Simulation summary

According to RPBE//rev-vdW-DF2, atomic C adsorbed on Co/Si-terminated CoSi(100) (remark: the same calculation in rev-vdW-DF2 missed its lab check; the surface itself rearranges) has a formation energy (reference species: CH4(g), H2(g)) of 3.09 eV.

At the r2SCAN on r2SCAN+rVV10 geometries level, intact adsorbed dicobalt hexacarbonyl tert-butylacetylene on clean surface of InGaZnO4 in the amorphous phase (surface coverage 0.86 nm⁻²) (remark: one small patch, and a learned potential made the glass) shows a ΔE_vac relative to the adsorbate-free surface of -0.52 eV.

According to HSE06 ΔSCF on r2SCAN+rVV10 geometries, hydroxylated rutile SnO2(110), with 4.7 terminal OH and 4.7 bridging OH per nm² (remark: its lab check passed, but had no case like this) has an O 1s binding energy (interior line, about 7 Å deep, referenced to the vacuum level, calibrated to one measured line) of 536.03 eV.

At the RPBE//rev-vdW-DF2 level, WBr4 adsorbed on Si-terminated tetragonal WSi2(112) (remark: the same calculation in rev-vdW-DF2 missed its lab check; the surface itself rearranges) shows a surface binding energy of the adsorbate, Eb (negative if bound) of -1.50 eV and an energy of formation from W(s), HBr(g) and H2(g) of -1.81 eV.

According to B3LYP-D4/C-PCM with 12 explicit outer waters, [Zn(HO2)2(H2O)3](aq) (trigonal bipyramidal, singlet, ligand bound by 2 O, protonated at O ×2; ligand, in any protonation state: peroxide) has a dav(Zn–O_ligand) of 2.021 Å, a mean Zn–O(H2O) bond length of 2.126 Å, a number of solute–outer water hydrogen bonds with the solute as donor of 7 and a no. of H-bonds accepted from outer H₂O of 7.

According to DFT (r2SCAN), O-deficient site (V_O) with added N close to the a-HfO2/a-In3GaZn2O8 interface (6.4 Å into the a-In3GaZn2O8 from interface 1) (remark: one site in one model; one charge is only metastable; the glass itself may hold the carrier; includes a wider rearrangement of the stack; the same calculation in HSE06 missed its lab check) has a (+2/+1) charge transition level above the VBM of amorphous In3GaZn2O8 of 1.43 eV.

At the rev-vdW-DF2//r2SCAN+rVV10 level, the reaction [C6H17N2Si]* + HfCl4 → Cl* + [C6H17N2Si]HfCl3* at a full inhibitor layer of bis(dimethylamino)dimethylsilane (bound by SiMe2(NMe2)2 → SiC6H17N2* + ½ H2; 1.9 per nm²) on clean (0001) surface of ruthenium (1.57 nm² periodic slab model) (remark: not checked against measurements; from a constrained structure, not a true saddle; the constraint may raise the top) shows an ETS relative to the separated reactants of 0.41 eV and an energy barrier with respect to the adsorbed state of 1.04 eV.

According to HSE06 + transition-state theory with r2SCAN prefactors, an O vacancy in amorphous In-Ga-Zn oxide (In:Ga:Zn = 3:2:1) (174-atom sample no. 8) (remark: a learned potential made the glass; not checked against measurements) has an activation energy of the defect's diffusivity at charge +2, 100 to 400 °C of 1.40 eV and a log10 of the frequency factor D0 for diffusion in cm²/s, charge +2, 100–400 °C of -1.7.

According to harmonic transition-state theory on r2SCAN+rVV10//rev-vdW-DF2, surface dissociation of adsorbed B2 to 2 adsorbed B atoms on the aluminum-terminated (110) facet of Al3Ta (remark: the same calculation in rev-vdW-DF2 missed its lab check on barriers) has a log10 of the forward rate coefficient in s⁻¹ at 200 °C of -11.4, a log10 of the forward rate coefficient in s⁻¹ at 300 °C of -7.1, a log10 of the forward rate coefficient in s⁻¹ at 400 °C of -4.0 and a log10 of the backward rate constant in site⁻¹ s⁻¹ at 300 °C and unit coverages of 8.1.

At the rev-vdW-DF2 level, CH3N(C)CHCN(C)CH3/Co(0001) shows a sum of net atomic Bader charges over the adsorbate of -0.95 e, a ΔΦ upon adsorption (1 adsorbate per 0.85 nm²) of -1.70 eV and a top harmonic vibrational frequency of the adsorbed species of 3084 cm-1.

At the DFT (r2SCAN) level, As_O in α-quartz silicon(IV) oxide (in the q = -1 charge state) (remark: such values missed their lab check) shows an initial-state O 1s BE shift vs. pristine bulk (one atom at 3.0 Å from the defect center, lower-valued of 2 distinct environments there) of -1.25 eV, an initial-state ΔEB(O 1s) w.r.t. perfect crystal (one atom at r = 3.0 Å from defect center, higher-valued of 2 site types at this r) of -0.82 eV, an O 1s XPS BE shift vs. pristine bulk in the initial-state approximation (single atom 3.1 Å from the defect centre, 4th highest in value of 4 environments at this distance) of -1.21 eV, an initial-state O 1s core-level binding energy shift relative to pristine bulk for an atom 3.1 Å from the defect center (3rd highest value among 4 inequivalent site types at that distance) of -1.11 eV, an initial-state O 1s core-level shift (ΔBE) from pristine bulk for one atom in the shell 3.1 Å from the defect center, ranked 2nd of the shell's 4 site classes by decreasing value of -0.88 eV and an initial-state O 1s BE shift vs. pristine bulk (one atom at 3.1 Å from the defect center, highest-valued of 4 distinct environments there) of -0.81 eV.

At the optB88-vdW//rev-vdW-DF2 level, H2(ads) + Cl(ads) → HCl(ads) + H(ads) on Si-terminated Mo3Si(110) (remark: not checked against measurements) shows a ΔEr (each adsorbed species calculated separately) of 1.11 eV.

According to PBEsol + Landauer transport, the Σ67 (972)[-111] symmetric tilt grain boundary in fcc Ir (remark: the same calculation in r2SCAN missed its lab check) has an area-normalized resistance of 0.475 fΩ m², an average electron reflection coefficient of 49.1 % and an area-normalised Landauer conductance, G/A of 1.033 ×10¹⁵ S/m².

According to HSE06 on r2SCAN geometries, an O atom (bonded to 4 In at 2.16 to 2.35 Å) in amorphous In-Ga-Zn-O (In:Ga:Zn = 5:1:3) (pristine structure from quench run 1) (remark: such values missed their lab check; a learned potential made the glass) has a ¹⁷O QCC (C_Q) of -2.49 MHz.

According to DFT (r2SCAN), an In atom (bonded to 6 O; 3.88 Å from the defect) at interstitial H (charge -1; as H on metal; nearest metals In at 2.0 Å, In at 2.0 Å, Zn at 2.8 Å, In at 2.9 Å and In at 3.8 Å) in amorphous InZnO_x (In/Zn = 1/1) (remark: not checked against measurements; a learned potential made the glass; usually not the lowest form at this charge; without the cell's charged background, about 0.2 eV higher per unit of positive charge; with the core hole its sign may differ) has an initial-state ΔBE(In 1s) vs. the In mean in the defect-free film of -0.24 eV and a change in the atom's initial-state In 1s binding energy on introducing the defect of 0.03 eV.

At the r2SCAN molecular dynamics level, the recoil ejection of HfF from the surface of initially bare monoclinic HfO2(-111), then modified (O replaced by 2 F: 0.8 per nm²) (kick along the outward normal to the group HfF as a whole with ligands that it shared with its neighbours, which has 5 Hf-O, 1 Hf-F and 1 F-Hf bonds to the surface and whose Hf lies 1.23 Å below the highest atom, 1.31 nm² cell at 0 K, one trajectory after a recoil of 19.28 eV) (remark: may be off, as the trajectory didn't conserve energy well) shows a vertical displacement of HfF at 146.69 fs of 3.51 Å, a vertical displacement of HfF at 186.24 fs of 4.03 Å, a vertical displacement of HfF at 226.66 fs of 4.51 Å, a vertical displacement of HfF at 275.3 fs of 5.01 Å and a vertical displacement of HfF at 327.47 fs of 5.50 Å.

According to CCSD(T)//ωB97X-D3(BJ), the gas-phase dissociative ionization e⁻ + GeMeCl → GeMe⁺ + Cl + 2 e⁻ (remark: not checked against measurements) has a thermochemical onset at 0 K of 11.13 eV.

At the ωB97M-V/SMD//B3LYP-D4 level, the second intermediate in the aqueous cleavage of the Si-O bond of Si(OH)3-OSi(OH)3 (a cluster model of SiO2) by H2O2 (keeping its O-O bond) (3 further explicit waters, etchant at 1 mol/L, associative path; at this point: adduct) shows a Si–O(leaving group) Wiberg bond index of 0.37, an IAO charge on the central Si atom of 1.88 e and a charge of the departing O atom in the intrinsic atomic orbital basis of -0.86 e.

At the r2SCAN+rVV10 level, atomic chlorine on the bare Pt(111) surface (coverage of 0.94 nm⁻²) (remark: this method missed its lab check; the program warned about an electronic state) shows an adsorption energy, negative when adsorption is favourable of -3.00 eV and an energy of adsorption from half an isolated Cl2 molecule of -1.69 eV.

At the rev-vdW-DF2 level, MoOCl3 on Cl/Mo(110) at an Cl precoverage of 5.3 atoms/nm² (periodic surface cell of 1.12 square nanometres) (remark: the layer rearranges into a higher form than its reference, and a lower one may exist; it may split as it lands) shows a sum of net atomic Bader charges over the adsorbate of -1.65 e, an adsorption-induced work function shift Δφ of 0.21 eV and a top harmonic vibrational frequency of the adsorbed species of 517 cm-1.

According to BEEF-vdW on rescaled rev-vdW-DF2 geometries, Ru substituting for one Rh atom in the first layer of the Rh(111) surface (remark: the same calculation in rev-vdW-DF2 missed its lab check on pure metals) has an E_f(Ru_Rh) with respect to solid Ru and Rh of 0.32 eV and a segregation energy E_seg with respect to the same type of site at a depth of 4.3 Å (negative if this site is favoured) of 0.29 eV.

At the r2SCAN-D4//ωB97X-D3(BJ) level, the gas-phase dissociation MoO2(OMe)2 → MoO(OMe)2 + O (remark: not checked against measurements; a ground state's spin is unsure) shows an energy required to break the bond at T = 0 K of 7.05 eV.

At the ωB97M-V//ωB97X-D3(BJ) level, I atom loss from gas-phase CClBr2I⁻ to give CClBr2⁻ (remark: not checked against measurements) shows a fragmentation energy at 0 K of 1.17 eV.

According to hybrid DFT (HSE06), O-deficient site (V_O) with added H close to the a-Al2O3/a-InGaZnO4 interface (2.0 Å into the a-Al2O3 from interface 2) (remark: one site in one model; the passivant doesn't stay bonded at the defect; this method missed its lab check) has an isotropic 27Al hyperfine splitting constant of the atom bearing the most spin density, in the +2 charge state of 851.6 MHz.

According to LAK on r2SCAN geometries, an O atom (bonded to 3 Ga; 3.03 Å from the defect) at interstitial H (charge +1; as a hydroxyl; nearest metals Ga at 2.4 Å, Ga at 2.5 Å, Ga at 2.5 Å, Ga at 2.7 Å and Ga at 2.8 Å) in Ga2O3 with an amorphous structure (remark: such values missed their lab check; a learned potential made the glass) has a ¹⁷O QCC (C_Q) of 5.33 MHz.

At the r2SCAN+rVV10 level, polar o-Hf0.5Zr0.5O2 with 3.12% of the cations replaced by Zn and 1.56% of the O sites left vacant as compensation ((111) film, εxx = εyy = -2%, single SQS cell (Zr16Hf15ZnO63)) shows a Bader charge of Zn (average) of 1.37 e, a Bader charge of Hf (average) of 2.72 e, a Bader charge of Zr (average) of 2.69 e and a Bader charge of O (average) of -1.35 e.

At the CCSD(T)//ωB97X-D3(BJ) level, the reaction InBr3(CO)(g) → InBr2(CO)(g) + Br(g) (remark: not checked against measurements) shows an energy required to break the bond at T = 0 K of 3.29 eV.

At the DFT (LDA) level, tetragonal (P42/nmc) ZrO2 with Gd on 6.25% of the cation sites and compensating vacancies on 1.56% of the O sites (stress-free, one quasi-random Zr30Gd2O63 cell) (remark: the same calculation in r2SCAN+rVV10 missed its lab check) shows a mean static dielectric constant at fixed strain of 35.9, a lowest principal clamped static permittivity ε^S of 24.1, an intermediate principal static dielectric constant at constant strain of 39.5 and a largest principal static relative permittivity ε^S of 44.3.

According to DFT (r2SCAN), amorphous indium zinc oxide (1:2 In:Zn) with one O replaced by F (on a fourfold-coordinated O site with Zn (1.95, 1.98 Å) and In (2.17, 2.28 Å) neighbors in the defect-free host) (remark: a learned potential made the glass; not checked against measurements; one site in one model) has an incorporation energy of ½F2 into the O vacancy (initial charge 0, final charge +1, Fermi energy at the CBM, negative if exothermic) of -5.19 eV and an incorporation energy of ½F2 into the O vacancy (initial charge +2, final charge +1, Fermi energy at the CBM, negative if exothermic) of -3.00 eV.

According to HISS, a near-interface hydrogen interstitial in HfO2/SiO2/strained Si0.75Ge0.25(001) (lattice-matched in plane to Si) (1.6 Å into the amorphous SiO2 from interface 1, the upper (001) face of Si0.75Ge0.25 against SiO2, bonded to 1 O at charge +1, bonded to 1 Si at charge -1, Fermi level at the VBM of Si0.75Ge0.25, against H2 molecules) (remark: one site in one model; a lower state of another sort isn't counted; not checked against measurements) has a ΔEf, charge state 0 of 2.40 eV.

According to rev-vdW-DF2, CHCHCHCHCHCHCCH* → CHCHCHCHCHCHCC* + H* on Cu(111) has a C-H bond length in the transition state (breaking bond) of 1.55 Å, a modulus of the imaginary harmonic frequency of the transition structure on a rigid slab of 1183 cm-1, a net atomic Bader charges summed over the adsorbate in the transition state of -1.15 e and an E_ZPE(TS) − E_ZPE(IS) of -0.17 eV.

According to DFT (r2SCAN), a Zn atom (bonded to 4 O; 3.55 Å from the defect) at an O vacancy holding one H (charge +1; as H on metal; the missing O was bonded to 3 In; nearest metals In at 2.1 Å, In at 2.2 Å, In at 2.9 Å, In at 3.5 Å and Zn at 3.6 Å) in amorphous InZnO_x (In/Zn = 1/5) (remark: not checked against measurements; a learned potential made the glass; without the cell's charged background, about 0.2 eV higher per unit of positive charge; with the core hole its sign may differ) has an initial-state ΔBE(Zn 1s) vs. the Zn mean in the defect-free film of -0.22 eV and a change in the atom's initial-state Zn 1s binding energy on introducing the defect of -0.15 eV.